First-principles data

Q: What does ωB97M-V//ωB97X-D3(BJ) give for the gas-phase dissociation SeMe(tBu)⁻ (in loosely held pieces) → SeMe + tBu⁻ (remark: not checked against measurements; the ion is at best metastable)?
A: The dissociation energy at 0 K is 2.07 eV.

Task: estimate the r2SCAN+rVV10//rev-vdW-DF2 result for Si₂Cl₆* dissociating to SiCl₂SiCl₃* + Cl* on Ni/Si-terminated NiSi(111) at 1.3 iPr-amd/nm² (1.54 nm² cell, iPr-amd: N,N'-diisopropylacetamidinate) (remark: the same calculation in rev-vdW-DF2 missed its lab check on clean surfaces' barriers; the clean surface's cell may differ in width).
Answer: energy of the transition state less that on the clean surface, both relative to the gas 0.02 eV

Task: estimate the r2SCAN+rVV10 result for tetragonal (P42/nmc) ZrO2 with Tm on 6.25% of the cation sites and compensating vacancies on 1.56% of the O sites (stress-free, one quasi-random Zr30Tm2O63 cell) (remark: this method missed its lab check).
Answer: mean static permittivity (at fixed strain) 40.8, lowest principal static permittivity (at fixed strain) 20.6, middle principal static permittivity (at fixed strain) 50.4 and highest principal static permittivity (at fixed strain) 51.3

Q: What does r2SCAN+rVV10 give for the reaction Si-OH + H2S → Si-SH + H2O of one molecule with one Si-OH bond in amorphous SiO2 with one OH group to six Si (modelled as Si36O75H6) (at one 1.62 Å bond picked for a low product, with the attacked Si bonded to 4 O, and the leaving O to 1 H and 1 Si at an angle of 118° to the bond, before the molecule comes) (remark: the glass is a bond-switching model)?
A: The Bader charge of the attacked Si is 3.25 e and the Bader charge of the leaving O is -1.46 e.

Task: estimate the LC-ωPBE-D3(BJ)/SMD//B3LYP-D4 result for the aqueous cleavage of the Si-Si bond of SiHF-Si on an edge of a ten-atom cage cut from silicon and capped with H, as on a (100) face (a cluster model of silicon) by NH2O⁻ (3 further explicit waters, etchant at 1 mol/L, associative path) (remark: this method missed its lab check).
Answer: Gibbs energy of the fourth transition state relative to the separated reactants (H transfer, 25 °C) 7.1 kJ/mol and Gibbs energy of the product complex relative to the separated reactants (25 °C) -102.6 kJ/mol

Task: estimate the r2SCAN result for an O vacancy with 2 N in place of 2 O beside it near the interface of Al2O3 on Si(001) (a-Al₂O₃, 0.2 Å from interface 1 = upper Si(001) surface in contact with Al₂O₃) (remark: one site in one model; one charge is only metastable; includes a wider rearrangement of the stack; its rebonding leaves an atom further out short of a bond; the same calculation in HSE06 missed its lab check).
Answer: transition level above valence band of Si (-1/-2) -0.18 eV

Q: What does LC-ωPBE-D3(BJ)/SMD//B3LYP-D4 with no outer waters give for the aqueous conversion of [Zr(C6H12NO3)(OH)(H2O)] (distorted octahedral, singlet, ligand bound by 3 alcohol O and 1 amine N) to [Zr(C6H12NO3)(OH)] (trigonal bipyramidal, singlet, ligand bound by 3 alcohol O and 1 amine N) (balanced by liquid water; ligand, in any protonation state: triethanolamine) (remark: not checked against measurements)?
A: The standard Gibbs energy change at 25 °C is -8.9 kJ/mol.

Task: estimate the r2SCAN on HSE06 geometries result for Sc at the Hf position paired with Y at the Hf position (Sc_Hf–Y_Hf) in monoclinic hafnia [P2₁/c, no. 14] (charge -1, spin 1/2, about C1 symmetry, nucleus: O with 2 Hf at 2.02 to 2.04 Å and 1 Y at 2.29 Å, 2.7 Å from the atom with the most spin) (remark: this charge is never the stable one; in a test radical the isotropic part was over 25% off the all-electron value).
Answer: isotropic ¹⁷O hyperfine coupling a -13.3 MHz and axial ¹⁷O hyperfine coupling b (A∥ = a + 2b) -13.3 MHz

Q: What does BEEF-vdW on rev-vdW-DF2 geometries give for an ordered monolayer of the amine C12H27N (R-NH2 → RNH2*, R = dodecyl) on clean MgO(100) surface (coverage 3.25 molecules nm⁻², 2 per surface cell) (remark: not checked against measurements)?
A: The reaction energy per molecule (from the uncoated surface and the gas, negative if favourable) is -1.20 eV.

Q: What does LC-ωPBE-D3(BJ)/SMD//B3LYP-D4 give for the wet-etch step in which aqueous F⁻ with NH₄⁺ cleaves the Si-Si bond of Si(SiH₃)₂F-SiH₃ (cluster model of Si) (with 3 extra water molecules treated explicitly, 1 mol L⁻¹ preassembled etchant, via an associative pathway) (remark: this method missed its lab check)?
A: The Gibbs energy of the reactant complex relative to the separated reactants (25 °C) is 6.4 kJ/mol, the Gibbs energy of the first transition state relative to the separated reactants (Si-F forms, 25 °C) is 52.5 kJ/mol, the Gibbs energy of the first intermediate relative to the separated reactants (adduct, 25 °C) is 8.0 kJ/mol, the Gibbs energy of the second intermediate relative to the separated reactants (with the bond broken and a new group on the center, 25 °C) is 92.8 kJ/mol, the Gibbs energy of the third transition state relative to the separated reactants (Si-O forms and H transfer, 25 °C) is 94.9 kJ/mol and the Gibbs energy of the product complex relative to the separated reactants (25 °C) is -69.4 kJ/mol.

Task: estimate the RPBE ΔSCF on r2SCAN+rVV10 geometries result for an F atom (bonded to C; one of 6 alike) of intact adsorbed hexafluoroacetylacetone (enol) on clean Ta(110) (coverage = 0.81/nm2) (remark: not checked against measurements).
Answer: core-level F 1s binding-energy shift (relative to F bonded to C in gaseous Hhfac, a mean over 6 such atoms, after adding the adsorbate-free surface's work function) -1.95 eV

Q: What does PBEsol give for Sc,W-codoped polar orthorhombic HfO₂ (Pca2₁) with 6.25% Sc and 3.12% W on the cation sites (zero external stress, single Hf₂₉Sc₂WO₆₄ SQS cell, concerted ferroelectric switching via tetragonal geometry) (remark: the same calculation in r2SCAN+rVV10 missed its lab check; real films switch at far lower fields)?
A: The intrinsic coercive field from the path's steepest slope (forward) is 16.6 MV/cm and the intrinsic coercive field from the path's steepest slope (backward) is 16.9 MV/cm.

Q: What does HISS + one-dimensional multiphonon theory with HSE06 coupling give for Al at the Si position paired with Al at the Si position (Al_Si–Al_Si) in 4H-silicon carbide (hh configuration (hexagonal Si site + hexagonal Si site), total magnetic moment 1 μB for q = -1 and 0 μB for q = -2) (remark: the pair isn't bound at some charges; from an extrapolated curve; near or past the s-wave limit, so it only shows fast capture; such values missed their lab check badly, and real capture can be far faster)?
A: The direct multiphonon capture cross-section at 300 K (hole capture at charge -2) is 2.6e-14 cm².

Task: estimate the LDA result for rock salt ZnO with S on 4.17% of the anion sites (unstrained Zn₄₈O₄₆S₂ supercell) (remark: not checked against measurements).
Answer: lattice constant a 4.250 Å

Q: What does r2SCAN on HSE06 geometries give for La at the Al position paired with La at the Al position (La_Al–La_Al) in alpha-aluminum oxide (charge +1, spin 1/2, about C1 symmetry, nucleus: O with 4 Al at 1.84 to 1.99 Å, 2.57 Å from the atom with the most spin)?
A: The quadrupole coupling eQVzz/h of ¹⁷O is 2.14 MHz and the net spin on the atom (in its Voronoi cell) is 0.031 electrons.

Q: What does LDA on r2SCAN+rVV10 geometries give for a ferroelectric Pca2_1 Hf₀.₅Zr₀.₅O₂(001) film sandwiched between Mo(110) electrodes under short-circuit conditions (8 cation planes thick, ordered alloy, bcc Mo strained to fit the film, abrupt single-domain model, polarization counted from cubic fluorite, with W in place of all the outermost cations and 1 O added for each outermost cation at its top interface, polarized toward the top interface) (remark: the same calculation in HSE06 missed its lab check)?
A: The electron barrier (interface that the polarization points toward) is 1.27 eV.

Q: What does rev-vdW-DF2 give for the splitting of surface-bound COH into surface-bound CO and one hydrogen adatom on the molybdenum/silicon-terminated (110) face of tetragonal MoSi₂ (remark: this method missed its lab check)?
A: The activation barrier from the adsorbed reactant is 0.91 eV.

Q: What does LAK on r2SCAN geometries give for an O atom (of a hydroxyl; neighbours Ga at 1.90 Å (which has 4 O), Zn at 1.98 Å (4 O), Zn at 2.46 Å (3 O); H at 0.987 Å; 0.99 Å from the defect) at interstitial H (charge -1; as a hydroxyl; nearest metals Ga at 2.4 Å, Zn at 2.5 Å, Zn at 2.6 Å, Zn at 2.6 Å and Ga at 2.7 Å) in amorphous gallium-zinc oxide (2:1 Ga:Zn) (remark: such values missed their lab check; a learned potential made the glass; metals trap two of the electrons; includes a lasting rearrangement of the glass)?
A: The quadrupole coupling C_Q of ¹⁷O is -5.66 MHz and the field-gradient asymmetry η is 0.61.

Task: estimate the RPBE on r2SCAN geometries result for W at the Al position (W_Al) in Al3 Ni2 [P-3m1, no. 164] (lowest-energy inequivalent site, rich limits bounded by the elemental phases or spontaneous vacancy formation, competing compounds not considered) (remark: not checked against measurements).
Answer: solution energy (Ni-rich, W from bulk W) 1.41 eV and solution energy (Al-rich, W from bulk W) 2.41 eV

Task: estimate the PBE0-D3(BJ) on r2SCAN+rVV10 geometries result for the reaction Si-N + H2S → Si-SH + H-N of one molecule with one Si-N bond in amorphous SiOCN (hydrogen content 11 at.%, cell composition Si₄₀O₄₀N₁₈C₁₀H₁₄) (attack at Si bearing 2 O and 2 N, on one 1.75 Å bond picked for its low-lying product, the leaving N shared by 3 Si at 125° and 126° to the bond) (remark: the same calculation in r2SCAN+rVV10 missed its lab check on reaction energies; the glass is a bond-switching model).
Answer: reaction energy (from the free gas and the empty glass, negative if favourable) -0.81 eV

Q: What does r2SCAN+rVV10//rev-vdW-DF2 give for PtF₆* scission to PtF₅* + F* on Si-terminated PtSi (011) (axis convention b < a < c) precovered by 17.7 Pt nm⁻² (slab area 1.58 × 10⁻¹⁴ cm² per cell) (remark: the same calculation in rev-vdW-DF2 missed its lab check on clean surfaces' barriers)?
A: The activation barrier from the adsorbed reactant is 0.91 eV, the energy of the transition state relative to the gas-phase reactant is -3.53 eV and the energy of the transition state less that on the clean surface, both relative to the gas is 3.65 eV.

Q: What does PW6B95-D3(BJ)//ωB97X-D3(BJ) give for the gas-phase reaction Hf(MeCp)2(CH3)2 + Si(O)(OSiH3)2 → Hf(OSi(OSiH3)2(cyclo[C(CH3)CHCHCHCH]))(MeCp)(CH3)2 (second reactant: a molecular model of a silanone, which is an Si=O; surface modeled: silica) (remark: not checked against measurements)?
A: The reaction enthalpy at 298 K is -212.1 kJ/mol.

Task: estimate the PBEsol ΔSCF on r2SCAN+rVV10 geometries result for a Sn atom (bonded to 4 O, and to Cu of the surface) of intact adsorbed Sn(OMe)4 on clean Cu(111) (coverage = 1.14/nm2) (remark: its lab check passed, but had no case like this; partly dissociated, with a bond stretched by over 18%; its calibration, in a metal, may not carry over).
Answer: core-level Sn 3d5/2 binding energy (from the Fermi level, calibrated to one measured line) 485.33 eV

Task: estimate the LAK + Boltzmann transport with a constant mean free path result for Ge1 Lu1 Pd1 [Imm2, no. 44] (r2SCAN-relaxed structure, a < c < b) (remark: the same calculation in r2SCAN missed its lab check; so anisotropic that a polycrystal's value can lie far from the mean).
Answer: apparent carrier density from the size of the mean Hall coefficient at 295 K 1.45 ×10²² cm⁻³ and Hall mobility at 295 K per nm of mean free path 1.64 cm²/(V s)